First-principles data

Q: What does HSE06 + Boltzmann transport with a constant relaxation time give for YNi2Al3 [P6/mmm] (r2SCAN structure) (remark: the same calculation in r2SCAN missed its lab check on Hall coefficients for a constant mean free path; the mean Hall coefficient's sign depends on the scattering that is assumed)?
A: The ordinary RH at 295 K (H ∥ a, low-field limit, negative if electron-like) is 3.96 ×10⁻¹⁰ m³/C, the ordinary Hall coefficient R0 in the low-field limit (T = 295 K, H ∥ c, negative for electrons) is -0.999 ×10⁻¹⁰ m³/C and the directional mean of the ordinary Hall coefficient for ωcτ ≪ 1 at 295 K (RH < 0 for electrons) is 2.31 ×10⁻¹⁰ m³/C.

Q: What does harmonic transition-state theory on r2SCAN+rVV10//rev-vdW-DF2 give for CH₂N* → HCN* + H* on Mo(111) (remark: the same calculation in rev-vdW-DF2 missed its lab check on barriers)?
A: The log10 k_fwd (s⁻¹) at 200 °C is 9.7, the log10 k_fwd (s⁻¹) at 300 °C is 10.4, the log10 k_fwd (s⁻¹) at 400 °C is 10.8 and the log10 of the backward rate constant in site⁻¹ s⁻¹ at 300 °C and unit coverages is 3.6.